- SrMgZn2Ga (Imm2): PET-OMAD-S (machine-learned potential) E_form -0.3 eV atom⁻¹
- orthorhombic CsSnBr3 (Pnma): HSE06 hybrid DFT mean atomic volume 39 Å3/atom
- Ag5InF8 (I-4): HISS mean atomic volume 14 Å3/atom
- InGa2AlAs4 (Amm2), -3% uniaxial strain along [100]: PET-OMat-S (machine-learned potential) mean atomic volume 25 Å3/atom
- CsY2TlSe4 (P-6m2): GGA-PBEsol orientationally averaged effective hole mass (harmonic average) 0.554 m0, Voigt–Reuss–Hill shear modulus 23.36 GPa, Young's modulus (Voigt–Reuss–Hill average) 58.99 GPa, elastic constant C11 69.14 GPa, elastic constant C12 25.36 GPa
- ScMoSnN (P-3m1): HSE12+SOC mean atomic volume 16 Å3/atom
- BaAu2GaGe (I-4m2): GGA-PBEsol N(E) within ~0.2 eV of EF 0.464 states/eV per atom
- Ba2SrCl6 (P-62m): GGA-PBEsol mean atomic volume 27 Å3/atom
- InPt2Si2 (C2/m): rev-vdW-DF2 (remark: without LO-TO splitting) maximum zone-center phonon frequency (no LO-TO splitting) 411 cm-1
- Ta2CrIr (P4/mmm), at 16 GPa: HSEsol mean atomic volume 14 Å3/atom
- AuSn2 (C2/c): GGA-PBEsol room-temperature resistivity 14 uOhm cm [experiment: AuSn2 (Pbca): resistivity 33.3 μΩ cm (298 K)]
- Zr2Pd2Ag2InAl (P-4m2): r2SCAN meta-GGA lattice parameter along the a axis 4.616 Å, unit-cell edge length c 6.700 Å, crystal density 8.758 g cm⁻³, mean NN distance 2.817 Å
- TiMoWAl (P4mm): HISS+SOC N(E) within ~0.2 eV of EF 0.346 states/eV per atom, mean Fermi speed 3.845 10⁵ m/s
- MgZrN2 (I41/amd), -3% biaxial strain in the (001) plane: r2SCAN meta-GGA (001) out-of-plane strain 3.190 %
- HSbS2 (C2/m), +2.4% biaxial strain in the (010) plane, other dimensions held: BEEF-vdW (remark: without LO-TO splitting) maximum zone-center phonon frequency (no LO-TO splitting) 2594 cm-1
- LiTaIrAl (F-43m), +3% biaxial strain in the (001) plane: r2SCAN+D3(BJ) lowest optical-branch frequency at the BZ center (negative for an imaginary mode) 159.2 cm-1, mean electronic dielectric constant ε∞ 19.02, direction-averaged n(0) 4.362